C<sub>3</sub>In<sub>2</sub>N<sub>3</sub>Zr<sub>8</sub> (P-3m1, #164), neutral vacancy on the zirconium sublattice (next to 6 N), 48-atom simulation cell by GGA-PBEsol -> density of states within about 0.4 eV of the Fermi level 0.319 states/eV per atom
AsNb<sub>2</sub>Ti (P1, #1), neutral vacancy on the niobium sublattice (14-fold site), 32-atom simulation cell by r²SCAN+SOC -> density of states within about 0.4 eV of the Fermi level 0.798 states/eV per atom